DFT results

monoclinic Ca<sub>4</sub>LaO(BO<sub>3</sub>)<sub>3</sub> (lanthanum calcium oxoborate) in Cm, No. 8, point defect Zr<sub>La</sub> / HSE06 (remark: further charges may be stable) / ε(+/0) − E<sub>v</sub>: 5.36 eV / E<sub>c</sub> − ε(+/0): 0.70 eV / ε(0/-) − E<sub>v</sub>: 5.62 eV / E<sub>c</sub> − ε(0/-): 0.44 eV / ε(-/3-) − E<sub>v</sub>: 5.92 eV / E<sub>c</sub> − ε(-/3-): 0.14 eV
inverse spinel nickel gallium oxide in P4<sub>1</sub>22, No. 91, (110) facet, outermost layer a half-occupied layer of Ga, subsurface NiGaO<sub>4</sub> / r2SCAN+U / E<sub>SS</sub> − E<sub>V</sub> (filled surface states): 0.66 eV / directionally averaged tensile surface stress: -0.1 N/m
triclinic Sb<sub>2</sub>S<sub>3</sub> (diantimony trisulfide) in P-1, No. 2, point defect S<sub>Sb</sub>, Wyckoff 2i, at 0.06 0.14 0.15 in direct coordinates / r2SCAN+rVV10 with HSE06 band edges (remark: further charges may be stable) / ε(+/-) − E<sub>v</sub>: 1.14 eV / E<sub>c</sub> − ε(+/-): 1.30 eV
monoclinic Hg1 I2 O2 Pb2 in C2/m, No. 12 / r2SCAN+rVV10 / computed lowest direct bandgap including spin-orbit interaction: 2.04 eV